With r2SCAN+rVV10, we obtain for Bi_6 cluster adsorbed on Ta(110) (most stable structure located, not reacted with the substrate) (remark: this method missed its lab check; a larger cell may hold a lower, longer shape) an energy gain per atom on clustering of isolated adatoms (positive if clustering is favourable) of 0.01 eV, a detachment energy of one atom to an isolated adatom of -0.14 eV, a per-atom atomisation energy of the adsorbed cluster into gas-phase atoms, leaving the clean slab of 4.25 eV, an E_4 + E_2 − EN (adsorbed clusters, N the total number of atoms) of -0.23 eV and an E_3 + E_3 − EN (adsorbed clusters, N the total number of atoms) of -0.26 eV.

Calculations on the clean Ti-terminated TiN(111) surface with an adsorbed Ni_3 cluster (most stable structure located, not reacted with the substrate) with RPBE (remark: the same calculation in r2SCAN+rVV10 missed its lab check; the program warned about an electronic state; the slab's magnetism may be an artefact) yield an energy gain per atom on clustering of isolated adatoms (positive if clustering is favourable) of 0.16 eV, a detachment energy of one atom to an isolated adatom of 0.34 eV, an excess energy per atom relative to the bulk metal of -0.18 eV and a per-atom atomisation energy of the adsorbed cluster into gas-phase atoms, leaving the clean slab of 4.31 eV.

With r2SCAN+rVV10, we obtain for Ir ad-cluster of 3 atoms on Si(111) with full H termination, one H to each top Si atom (putative ground state, reactive adsorption included) (remark: this method missed its lab check; it reacts with the surface, and a lower structure may well be missing) an energy gain per atom on clustering of isolated adatoms (positive if clustering is favourable) of 1.48 eV, an excess energy per atom relative to the bulk metal of 0.91 eV and a per-atom atomisation energy of the adsorbed cluster into gas-phase atoms, leaving the clean slab of 6.66 eV.

With PBEsol, we obtain for a 6-atom Cu cluster on a free monolayer of MoS2, with one top S in 16 missing (lowest form found, unreacted with the surface) (remark: the same calculation in r2SCAN+rVV10 missed its lab check; each separated part has a vacancy of its own) an energy gain per atom on clustering of isolated adatoms (positive if clustering is favourable) of -0.24 eV, a detachment energy of one atom to an isolated adatom of -0.08 eV, an E_4 + E_2 − EN (adsorbed clusters, N the total number of atoms) of 0.03 eV and an E_3 + E_3 − EN (adsorbed clusters, N the total number of atoms) of 0.13 eV.

Calculations on a 2-atom cluster of gold on an α-cristobalite SiO2(101) slab terminated with 4.9 single silanols nm⁻² (most stable structure located, not reacted with the substrate) with PBEsol (remark: the same calculation in r2SCAN+rVV10 missed its lab check) yield an energy gain per atom on clustering of isolated adatoms (positive if clustering is favourable) of 1.46 eV, a detachment energy of one atom to an isolated adatom of 2.93 eV, an excess energy per atom relative to the bulk metal of 1.82 eV and a per-atom atomisation energy of the adsorbed cluster into gas-phase atoms, leaving the clean slab of 1.91 eV.

With PBEsol, we obtain for a cluster of 4 Pt atoms on the clean (100) surface of distorted cubic TaN (most stable structure located, not reacted with the substrate) (remark: the same calculation in r2SCAN+rVV10 missed its lab check; rests on an intact structure that is metastable against reacting with the surface; a soft, vacancy-free slab, unlike the real crystal) an energy gain per atom on clustering of isolated adatoms (positive if clustering is favourable) of 0.60 eV, a detachment energy of one atom to an isolated adatom of 0.76 eV, an excess energy per atom relative to the bulk metal of 0.66 eV and an E_2 + E_2 − EN (adsorbed clusters, N the total number of atoms) of 1.19 eV.

With HSE06+D3(BJ)//r2SCAN+rVV10, we obtain for a 2-atom titanium cluster supported on hydroxylated α-Al2O3(0001) bearing 15.3 bridging OH per square nanometre (putative ground state, reactive adsorption included) (remark: the same calculation in r2SCAN+rVV10 missed its lab check; it reacts with the surface, and a lower structure may well be missing) an energy gain per atom on clustering of isolated adatoms (positive if clustering is favourable) of 1.86 eV and a per-atom atomisation energy of the adsorbed cluster into gas-phase atoms, leaving the clean slab of 3.25 eV.

With PBEsol, we obtain for Mn_2 on clean monoclinic HfO2(-111) (most stable structure located, not reacted with the substrate) (remark: the same calculation in r2SCAN+rVV10 missed its lab check; rests on an intact structure that is metastable against reacting with the surface) an energy gain per atom on clustering of isolated adatoms (positive if clustering is favourable) of 0.44 eV and a detachment energy of one atom to an isolated adatom of 0.87 eV.

With RPBE, we obtain for Ni_5 cluster adsorbed on Mo(110) (most stable structure located, not reacted with the substrate) (remark: the same calculation in r2SCAN+rVV10 missed its lab check) an energy gain per atom on clustering of isolated adatoms (positive if clustering is favourable) of 0.18 eV, a detachment energy of one atom to an isolated adatom of 0.17 eV, an excess energy per atom relative to the bulk metal of -0.14 eV, a per-atom atomisation energy of the adsorbed cluster into gas-phase atoms, leaving the clean slab of 4.27 eV and an E_3 + E_2 − EN (adsorbed clusters, N the total number of atoms) of 0.24 eV.

Calculations on Cu_4 on Ru(0001)-(2×2)-O (0.25 ML, hcp sites) (most stable structure located, not reacted with the substrate) with RPBE (remark: the same calculation in r2SCAN+rVV10 missed its lab check; rests on an intact structure that is metastable against reacting with the surface) yield an energy gain per atom on clustering of isolated adatoms (positive if clustering is favourable) of 0.19 eV, a detachment energy of one atom to an isolated adatom of 0.30 eV, an excess energy per atom relative to the bulk metal of 0.53 eV, a per-atom atomisation energy of the adsorbed cluster into gas-phase atoms, leaving the clean slab of 2.50 eV and an E_2 + E_2 − EN (adsorbed clusters, N the total number of atoms) of 0.54 eV.

Calculations on a 4-atom Mn cluster on single-layer hexagonal BN (most stable structure located, not reacted with the substrate) with HSE06+D3(BJ)//r2SCAN+rVV10 (remark: the same calculation in r2SCAN+rVV10 missed its lab check) yield an energy gain per atom on clustering of isolated adatoms (positive if clustering is favourable) of 0.55 eV, a per-atom atomisation energy of the adsorbed cluster into gas-phase atoms, leaving the clean slab of 0.87 eV and an E_2 + E_2 − EN (adsorbed clusters, N the total number of atoms) of 2.82 eV.

Calculations on W_2/β-Si3N4(10-10) with surface NH2 and NH densities of 4.5 and 4.5 nm⁻², respectively (most stable structure located, not reacted with the substrate) with PBEsol (remark: the same calculation in r2SCAN+rVV10 missed its lab check; may include a change of the surface itself; rests on an intact structure that is metastable against reacting with the surface) yield an energy gain per atom on clustering of isolated adatoms (positive if clustering is favourable) of 2.81 eV and a detachment energy of one atom to an isolated adatom of 5.62 eV.

Calculations on a cluster of 5 Sb atoms on adsorbate-free tetragonal W2N(001) isostructural with β-Mo2N (most stable structure located, not reacted with the substrate) with PBEsol (remark: the same calculation in r2SCAN+rVV10 missed its lab check; the surface is metastable, as it has a lower form) yield an energy gain per atom on clustering of isolated adatoms (positive if clustering is favourable) of -0.59 eV, a detachment energy of one atom to an isolated adatom of -0.33 eV, a per-atom atomisation energy of the adsorbed cluster into gas-phase atoms, leaving the clean slab of 4.66 eV and an E_3 + E_2 − EN (adsorbed clusters, N the total number of atoms) of 1.83 eV.

Calculations on a 2-atom Co cluster on Al(111) (lowest form found, unreacted with the surface) with r2SCAN+rVV10 (remark: this method missed its lab check) yield an energy gain per atom on clustering of isolated adatoms (positive if clustering is favourable) of 0.32 eV, a detachment energy of one atom to an isolated adatom of 0.65 eV and a per-atom atomisation energy of the adsorbed cluster into gas-phase atoms, leaving the clean slab of 3.49 eV.

Calculations on a supported In_6 cluster on bare ZrN(100) (most stable structure located, not reacted with the substrate) with PBEsol (remark: the same calculation in r2SCAN+rVV10 missed its lab check) yield an energy gain per atom on clustering of isolated adatoms (positive if clustering is favourable) of 0.44 eV, a detachment energy of one atom to an isolated adatom of 0.55 eV, a per-atom atomisation energy of the adsorbed cluster into gas-phase atoms, leaving the clean slab of 2.80 eV, an E_4 + E_2 − EN (adsorbed clusters, N the total number of atoms) of 0.13 eV and an E_3 + E_3 − EN (adsorbed clusters, N the total number of atoms) of 0.56 eV.

With rev-vdW-DF2, we obtain for a 4-atom tungsten nucleus on the surface of monolayer MoSe2 (most stable structure located, not reacted with the substrate) (remark: the same calculation in r2SCAN+rVV10 missed its lab check; rests on an intact structure that is metastable against reacting with the surface) an energy gain per atom on clustering of isolated adatoms (positive if clustering is favourable) of 3.31 eV, a detachment energy of one atom to an isolated adatom of 5.25 eV, an excess energy per atom relative to the bulk metal of 3.68 eV, a per-atom atomisation energy of the adsorbed cluster into gas-phase atoms, leaving the clean slab of 5.05 eV and an E_2 + E_2 − EN (adsorbed clusters, N the total number of atoms) of 5.97 eV.

With HSE06+D3(BJ)//r2SCAN+rVV10, we obtain for a supported In_4 cluster on bare MgO(100) (most stable structure located, not reacted with the substrate) (remark: the same calculation in r2SCAN+rVV10 missed its lab check) an energy gain per atom on clustering of isolated adatoms (positive if clustering is favourable) of 1.09 eV, a per-atom atomisation energy of the adsorbed cluster into gas-phase atoms, leaving the clean slab of 2.02 eV and an E_2 + E_2 − EN (adsorbed clusters, N the total number of atoms) of 1.92 eV.

With r2SCAN+rVV10, we obtain for a 3-atom Ag cluster on W(110) (lowest form found, unreacted with the surface) (remark: this method missed its lab check) an energy gain per atom on clustering of isolated adatoms (positive if clustering is favourable) of 0.08 eV, a detachment energy of one atom to an isolated adatom of 0.15 eV, an excess energy per atom relative to the bulk metal of -0.08 eV and a per-atom atomisation energy of the adsorbed cluster into gas-phase atoms, leaving the clean slab of 3.25 eV.

Calculations on a 3-atom iron nucleus on the surface of monolayer WSe2 (most stable structure located, not reacted with the substrate) with r2SCAN+rVV10 (remark: this method missed its lab check) yield an energy gain per atom on clustering of isolated adatoms (positive if clustering is favourable) of 0.78 eV, an excess energy per atom relative to the bulk metal of 2.83 eV and a per-atom atomisation energy of the adsorbed cluster into gas-phase atoms, leaving the clean slab of 2.06 eV.